First-principles data

## Cs2PdS2 (space group Immm)
DFT (r2SCAN) results
harmonic mean of the directional hole effective masses: 1.237 m_e

## AlIn3O6 (space group Imm2)
r2SCAN+D3(BJ) results
remark: doubtful
harmonic mean of the directional hole effective masses: 3.078 m_e

## Cs2SrSn2Se4 (space group C2/m)
PBEsol+D3 results
harmonic mean of the directional hole effective masses: 0.561 m_e

## ScInW2O8 (space group P-3m1)
LDA+U results
remark: doubtful
harmonic mean of the directional hole effective masses: 1.514 m_e